DFT results

compound, space group, system, functional, remark, substitution energy E_sub [eV]
hexagonal Mg9Si5, #176, "Au_Si (site 3 of 3), 1 out of 10", HSE06 hybrid DFT, -, -0.43
Hf4MoPd, P4/mmm, "Y substituting for Hf (next to 9 Hf, 1 Mo and 4 Pd), 1 in 16", HSE06 hybrid DFT, doubtful: it includes the strain energy of another functional's geometry, 0.17
hexagonal AuAg5, #189, "Zn_Ag (next to 9 Ag and 3 Au), 1 out of 30", PET-OMat-S (machine-learned potential), -, -0.22
trigonal Sc10Sn3Sb3, #157, "Al_Sb, 1 out of 9", r2SCAN meta-GGA, -, 1.37
zinc-blende ZnS, #216, "Ir_Zn, 1 out of 16", DFT (PBEsol), -, 3.78
Cd2SSe, P-1, "P substituting for S (site 1 of 2), 1 in 9", HSE06 hybrid DFT, doubtful: it includes the strain energy of another functional's geometry, 2.51
Ba2TiSnO6, Pmm2, "S substituting for O (site 1 of 5), 1 in 24", r²SCAN+rVV10, -, 3.94
K2ScBiTe4, P2/m, "Se substituting for Te (next to 2 Bi, 3 K and 1 Sc), 1 in 16", DFT (PBEsol), -, -0.47
HgZnSn2Sb4, I-4, "In substituting for Sn (site 2 of 2), 1 in 8", HSE06 hybrid DFT, -, -0.01
Ca2BN2F, Pnma, "Si substituting for B, 1 in 8", DFT-LDA, doubtful: it includes the strain energy of another functional's geometry, 2.99
KP2BiSe6, P21, "Sn substituting for Bi, 1 in 4", HSE06 hybrid DFT, -, 0.78
tetragonal Mg2AgAlTe4, #121, "Cd_Al, 1 out of 5", PET-OMat-S (machine-learned potential), -, 0.43
γ′-TaCo3, -, "Re_Ta, 1 out of 8", vdW-DF-C09, doubtful: it includes the strain energy of another functional's geometry, 0.84
Cd4ZnS5, I-4, "As substituting for S (next to 4 Cd), 1 in 15", optPBE-vdW, -, 2.55
rhombohedral Zr2Ti2VN5, #166, "Na_Zr, 1 out of 8", r2SCAN meta-GGA, "doubtful: the cells may differ in a second way, such as a distortion that only some of them made, so their differences needn't come from the stated change", 1.66
hexagonal K2AgCuTe2, #187, "Ba_K, 1 out of 8", r²SCAN+rVV10, doubtful, -0.29
tetragonal TaPtZn2, #99, "W_Ta, 1 out of 8", DFT (PBEsol), -, 0.63
thortveitite-type Sc2Ge2O7, C2/m, "Pd substituting for Ge, 1 in 6", r²SCAN+D3(BJ)-ATM, -, 6.21
rhombohedral ordered Ga0.5Al0.5As0.5Sb0.5, #160, "Pb_Ga (next to 4 As), 1 out of 8", r²SCAN+SOC, -, 1.45
Ti4AlSiC2, P-6m2, "Ta substituting for Ti (site 1 of 2), 1 in 16", DFT (PBEsol), -, 0.25
triclinic SnMoS2Se2, #1, "P_S (site 1 of 4), 1 out of 12", rVV10, -, 0.56
B2 IrAl, #221, "Au_Al, 1 out of 16", HSE06 hybrid DFT, -, 3.26
cubic NbRu2Al, #225, "Au_Al, 1 out of 8", HSE06 hybrid DFT, -, 3.93
trigonal Ca2MgCu2, #164, "Cd_Mg, 1 out of 6", DFT (PBEsol), -, -0.06